Within rev-vdW-DF2, the decomposition of surface-bound SiI3 to surface-bound SiI2 and iodine adatom on Mo(321) (remark: this method missed its lab check; a reactant or product has no intact minimum; further bonds break past the saddle) is found to have an activation energy (E_a) relative to the adsorbed reactant state of 0.02 eV.

Within rev-vdW-DF2, H2* → 2 H* on EtCp/Ru(10-15) at 2.4 EtCp nm⁻² (1.69 nm² cell) (remark: this method missed its lab check on clean surfaces' barriers; it may split as it lands) is found to have an activation energy (E_a) relative to the adsorbed reactant state of 0.05 eV.

Within RPBE//rev-vdW-DF2, the reaction CH2CHCHC* → CHCHCHC* + H* on Ir(111) is found to have an activation energy (E_a) relative to the adsorbed reactant state of 0.60 eV.

the reaction CH2CCHC* → CHCCHC* + H* on Rh(111) was studied in RPBE//rev-vdW-DF2, where its activation energy (E_a) relative to the adsorbed reactant state equals 0.83 eV.

Within optB88-vdW//rev-vdW-DF2, the surface reaction C2H2* → CHC* + H* on the Al-terminated γ-TiAl(110) surface (remark: the same calculation in rev-vdW-DF2 missed its lab check) is found to have an activation energy (E_a) relative to the adsorbed reactant state of 0.54 eV and an E_a,app (from the gas-phase reactant) of -2.06 eV.

cleavage of hydrogen from surface-bound CH2OH, with HCHO and H both staying adsorbed, on Al3Ti(110) terminated by aluminum was studied in RPBE//rev-vdW-DF2, where its activation energy (E_a) relative to the adsorbed reactant state equals 0.89 eV.

the reaction CCC* → C2* + C* on Si-terminated Mo5Si3(110) was studied in RPBE//rev-vdW-DF2 (remark: the saddle has no imaginary mode on a rigid slab), where its activation energy (E_a) relative to the adsorbed reactant state equals 2.03 eV.

the reaction Ti(N(CH3)2)2Cl* → Ti(N(CH3)2)Cl* + N(CH3)2* on Si-terminated C54-TiSi2(111) was studied in rev-vdW-DF2 (remark: this method missed its lab check), where its activation energy (E_a) relative to the adsorbed reactant state equals 0.06 eV.